Computed values

A surface N atom (bonded to 5 Ti, and to Al of the adsorbate; 0.2 Å above the adsorbate-free surface's top heavy atom; one of 2 alike) beside the adsorbed product of the step AlMe2(OiPr) → AlMe(OiPr)* + Me* on bare TiN (100) substrate (coverage 0.86 per nm²) was studied in RPBE ΔSCF on r²SCAN+rVV10 geometries (remark: its lab check passed, but had no case like this; the program warned about the relaxation's electronic state; the product may have lower forms), where its core-level N 1s binding energy (from the Fermi level, calibrated to one measured line) equals 396.95 eV and its core-level N 1s binding-energy shift (relative to the substrate's own line) equals -0.26 eV.
Within r²SCAN ΔSCF on r²SCAN+rVV10 geometries, an N atom (in C11H24N3Zr; bonded to H, 2 C and Zr) of reacted ZrCp(NMe2)3 (turned into C11H24N3Zr (with H from the slab, on O)) on (0001) face of beta-Si$_3$N$_4$ bearing 6.0 OH and 6.0 NH species per square nanometre (coverage 0.67 per nm²) (remark: its lab check passed, but had no case like this; the surface is metastable, as it has a lower form; other products may be lower) is found to have a core-level N 1s binding energy (from the vacuum level of the adsorbate-free surface, calibrated to one measured line) of 405.12 eV, a core-level N 1s binding-energy shift (relative to the substrate's own line) of 2.29 eV, an initial-state part of the N 1s shift (relative to the substrate's own line) of 1.46 eV and a final-state (screening) part of the N 1s shift (relative to the substrate's own line) of 0.83 eV.
Within r²SCAN ΔSCF on r²SCAN+rVV10 geometries, an N atom (bonded to 2 C and Zr, and to Cu of the surface; one of 2 alike) of intact adsorbed Zr(NMe2)4 on adsorbate-free Cu(111) (coverage 0.67 per nm²) (remark: its lab check passed, but had no case like this) is found to have a core-level N 1s binding energy (from the Fermi level, calibrated to one measured line) of 398.20 eV.
Within PBEsol ΔSCF on r²SCAN+rVV10 geometries, an N atom (bonded to N, and to Hf of the surface) of intact adsorbed N2 on bare monoclinic-phase HfO$_2$ (001) substrate (coverage 0.95 per nm²) (remark: its lab check passed, but had no case like this; the surface is metastable, as it has a lower form; less sure, as electrons probably drifted into a level that the hole pulls down) is found to have a core-level N 1s binding energy (from the vacuum level of the adsorbate-free surface, calibrated to one measured line) of 408.24 eV.
Within HSE06 ΔSCF on r²SCAN+rVV10 geometries, an N atom (in C8H25HfN4; bonded to 2 C and Hf; one of 2 alike) of reacted Hf(NMe2)4 (turned into C8H25HfN4 (with H from the slab, on In and O)) on bixbyite-phase In$_2$O$_3$(111) after hydroxylation, with 3.4 OH/nm² in bridging positions (coverage 0.56 per nm²) (remark: its lab check passed, but had no case like this; other products may be lower) is found to have a core-level N 1s binding energy (from the vacuum level of the adsorbate-free surface, calibrated to one measured line) of 401.69 eV.
Within PBEsol ΔSCF on r²SCAN+rVV10 geometries, an N atom (in C6H14N; bonded to 2 C, and to 2 W of the surface) of the adsorbed product of the step SiH3(NiPr2) → SiH3* + NiPr2* on W(110), with half a layer of O in threefold hollows (2×1) (coverage 0.88 per nm²) (remark: its lab check passed, but had no case like this; the product may have lower forms) is found to have a core-level N 1s binding energy (from the Fermi level, calibrated to one measured line) of 398.18 eV.
An N atom (in NH2; bonded to 2 H, and to 2 Zn of the surface) of the adsorbed product of the step OH* + NH3 → NH2* + H2O on hydroxylated w-ZnO(0001) with a bridging OH coverage of 5.6 nm⁻² (coverage 0.92 per nm²) was studied in r²SCAN ΔSCF on r²SCAN+rVV10 geometries (remark: the slab has an unscreened polarization field; the slab's own field lowers the top's lines by roughly 0.2 eV against the substrate's; the product may have lower forms), where its core-level N 1s binding energy (from the vacuum level of the adsorbate-free surface, calibrated to one measured line) equals 401.26 eV.
Within HSE06 ΔSCF on r²SCAN+rVV10 geometries, a surface N atom (bonded to 4 Al; 0.1 Å below the adsorbate-free surface's top heavy atom) beside reacted TaCl5 (split into Cl4Ta (on Al and N) and Cl (on Al)) on bare AlN (10-10) substrate (coverage 1.08 per nm²) (remark: its lab check passed, but had no case like this; other products may be lower) is found to have a core-level N 1s binding energy (from the vacuum level of the adsorbate-free surface, calibrated to one measured line) of 400.99 eV and a core-level N 1s binding-energy shift (relative to the substrate's own line) of -0.13 eV.
An N atom (in a molecule with no bond to the surface; bonded to H and 2 C) of intact adsorbed imidazole on SiO$_2$(101) (α-cristobalite, OSiMe3: 2.4 nm⁻², OH: 2.4 nm⁻²) (coverage 0.61 per nm²) was studied in PBEsol ΔSCF on r²SCAN+rVV10 geometries (remark: its lab check passed, but had no case like this; one of several forms of this termination), where its core-level N 1s binding energy (from the vacuum level of the adsorbate-free surface, calibrated to one measured line) equals 405.99 eV.
Within HSE06 ΔSCF on r²SCAN+rVV10 geometries, a surface N atom (bonded to H and 3 Ga; level with the adsorbate-free surface's top heavy atom) beside the adsorbed product of the step NH3 → NH2* + H* (NH3 dissociates at a bond to H) on bare GaN (10-10) substrate (coverage 1.01 per nm²) (remark: its lab check passed, but had no case like this; the product may have lower forms) is found to have a core-level N 1s binding energy (from the vacuum level of the adsorbate-free surface, calibrated to one measured line) of 402.90 eV and a core-level N 1s binding-energy shift (relative to the substrate's own line) of 1.11 eV.
Within HSE06 ΔSCF on r²SCAN+rVV10 geometries, a surface N atom (bonded to 2 H and Si, and to Zr of the adsorbate; level with the adsorbate-free surface's top heavy atom; one of 2 alike) beside intact adsorbed ZrCl4 on amorphous Si$_2$N$_2$O surface with NH$_2$, OH and NH densities of 1.7, 3.4 and 3.4 nm⁻², respectively (coverage 0.85 per nm²) (remark: its lab check passed, but had no case like this; one small patch, and a learned potential made the glass; the surface is metastable, as it has a lower form) is found to have a core-level N 1s binding energy (from the vacuum level of the adsorbate-free surface, calibrated to one measured line) of 404.42 eV and a core-level N 1s binding-energy shift (relative to the substrate's own line) of 2.15 eV.
An N atom (in C6H17HfN2O; bonded to 2 C and Hf) of the adsorbed product of the step O-Hf(NEtMe)3* + H2O → O-Hf(NEtMe)2(OH)* + HNEtMe (earlier: Hf(NEtMe)4 binds at O-H and loses NEtMe as HNEtMe) on amorphous InGaZnO4 with 6.9 OH per nm² (coverage 0.86 per nm²) was studied in r²SCAN ΔSCF on r²SCAN+rVV10 geometries (remark: its lab check passed, but had no case like this; one small patch, and a learned potential made the glass; the surface is metastable, as it has a lower form; the product may have lower forms), where its core-level N 1s binding energy (from the vacuum level of the adsorbate-free surface, calibrated to one measured line) equals 401.75 eV.
An N atom (bonded to 5 Ti at 2.04 to 2.08 Å; 2.2 Å from the defect's centre; 4.2 Å into the electrode from the electrode's other outer plane) at a Ti vacancy (4.2 Å into the electrode from the electrode's outer plane) in a stack of (010)-oriented monoclinic HfO$_2$ between two (001)-oriented TiN electrodes was studied in LAK ΔSCF on r²SCAN geometries (remark: atoms' shifts narrowly missed their lab check; one small model of the interface; the stack has a lower, rebuilt form), where its core-level N 1s binding energy (from the Fermi level, calibrated to one measured line) equals 396.45 eV and its core-level N 1s binding-energy shift (relative to the mean line inside the electrode without the defect) equals -0.52 eV.
Within PBEsol ΔSCF on r²SCAN+rVV10 geometries, an N atom (bonded to 2 C and Si) of intact adsorbed SiH3(NMe2) on (110) surface of molybdenum with a 2×1 superstructure of oxygen in threefold hollows at half-monolayer coverage (coverage 0.89 per nm²) (remark: its lab check passed, but had no case like this; at best metastable, as a reacted form is lower) is found to have a core-level N 1s binding energy (from the Fermi level, calibrated to one measured line) of 398.76 eV.
An N atom (bonded to 6 Ti at 2.13 to 2.17 Å; 3.0 Å from the defect's centre; 3.5 Å into the electrode from the electrode's outer plane that the polarization points away from) at an N vacancy (3.5 Å into the electrode from the electrode's outer plane that the polarization points towards) in a stack of TiN(111)/Hf$_{0.5}$Zr$_{0.5}$O$_2$ (orthorhombic)/TiN(111) + 5.6 O/nm² was studied in r²SCAN ΔSCF (remark: atoms' shifts narrowly missed their lab check; one small model of the interface; the oxide has a head-to-head domain wall), where its core-level N 1s binding energy (from the Fermi level, calibrated to one measured line) equals 397.02 eV and its core-level N 1s binding-energy shift (relative to the mean line inside the electrode without the defect) equals 0.04 eV.
Within r²SCAN ΔSCF, an added N atom (bonded to 1 Al at 1.93 Å, 2 Hf at 2.05 to 2.06 Å and 1 Ti at 2.23 Å; 1.7 Å into the monoclinic HfO2(001) from the electrode's outer plane) at N on O's site (1.7 Å into the monoclinic HfO2(001) from the electrode's outer plane) in a stack of monoclinic HfO$_2$(001) sandwiched between Ti$_3$AlC(001) electrodes (remark: atoms' shifts narrowly missed their lab check; one small model of the interface; atoms move off their sites; the stack's own moments are left out; the oxide's binding energies are probably too high) is found to have a core-level N 1s binding energy (from the Fermi level, calibrated to one measured line) of 396.59 eV.